Calculated properties

Calculations on Si on Al's site next to Si on Al's site in alpha-Al2O3 (R-3c) (charge -2, C3 symmetry, local vibrational mode: the 2nd highest of 2) with RPBE at r2SCAN's lattice (remark: its lab check passed, but had no case like this; may lie within the host's longitudinal optical band) yield a harm. freq. of 909 cm⁻¹. Calculations on the band of the wag of SH2 bonded to Zn (mixed with the rock of SH2 bonded to Zn; the higher in wavenumber of 2 such; one mode per cell) at the reacting site after the step S-H* + HfCl4 → S-HfCl3* + HCl on ZB ZnS(110) at a coverage of 1 H₂S per top-layer Zn (2/3 as H₂S*, 1/3 as SH* + H*) (1.2 nm² cell) with GGA-PBEsol (remark: the product may have lower forms) yield a harm. freq. of 569 cm⁻¹. With r2SCAN+rVV10, we obtain for the band of the O-H stretch of hydrogen-bonded OH bonded to two Hf (3 modes per cell) at the reacting site before the step N-H* + MoO2Cl2 → N-MoO2Cl* + HCl on aminated monoclinic HfO₂(001) with surface densities of 3.8 bridging NH₂/nm² and 3.8 bridging OH/nm² (1.1 nm² cell) (remark: such values missed their lab check in r2SCAN+rVV10) an intensity-weighted band center in the harmonic approximation of 3069 cm⁻¹ and a harmonic wavenumber ν̃ of the deuterated analogue (D instead of H) of 2240 cm⁻¹. Calculations on a gain peak (mostly the Si-H stretch of SiH3 bonded to Si; the 2nd highest in wavenumber of 3 such) in the infrared difference spectrum (after less before, reacting groups only, field normal to the surface, 20 cm-1 line width) of the step Si2H6(g) → Si2H5* + H* (at neighbouring atoms of two dimers in one row (bare Si and bare Ge)) on clean Si(001)-2×1 (2.4 nm² cell) with r2SCAN+rVV10 (remark: the product may have lower forms) yield a harm. freq. of 2191 cm⁻¹. Calculations on the band of the antisymmetric deformation of CH3 bonded to C (mixed with the antisymmetric deformation of CH3 bonded to N; scissor of CH2 bonded to C and N; 5 modes per cell) at the reacting site before the step (O)2Hf(NEtMe)2* + H2O → (O)2Hf(NEtMe)(OH)* + HNEtMe (earlier: Hf(NEtMe)4 binds at O-H and loses NEtMe as HNEtMe, then the grafted group loses NEtMe as HNEtMe to another O-H) on amorphous SiO2 with 4.1 OH per nm² (1.5 nm² cell) with GGA-PBEsol (remark: such values missed their lab check in r2SCAN+rVV10; one small patch, and a learned potential made the glass) yield an intensity-weighted band center in the harmonic approximation of 1421 cm⁻¹. Calculations on Ta on Hf's site next to interstitial H in HfZrO4 (Pc) (polar orthorhombic phase, Hf and Zr in alternate (001) planes, charge -1, C1 symmetry, local vibrational mode: the 3rd highest of 3) with r²SCAN yield a harm. freq. of 1005 cm⁻¹. Calculations on the band of the C-C stretch of CH bonded to two C and Ru (the lower in wavenumber of 2 such; one mode per cell) at the reacting site after the step RuCp2 → Ru(C5H5)* + C5H5* on Ir(111) covered by a quarter monolayer of fcc-hollow O in a (2×2) structure (1.0 nm² cell) with r2SCAN+rVV10 (remark: such values missed their lab check in r2SCAN+rVV10; the product may have lower forms) yield a harm. freq. of 1126 cm⁻¹ and a harmonic wavenumber ν̃ of the deuterated analogue (D instead of H) of 1069 cm⁻¹. With PBEsol at r2SCAN's lattice, we obtain for Nb on Zr's site next to interstitial H in monoclinic ZrO2 (P21/c) (charge +1, C1 symmetry, local vibrational mode: the highest of 2, mainly a stretch of O-H) a harm. freq. of 3255 cm⁻¹.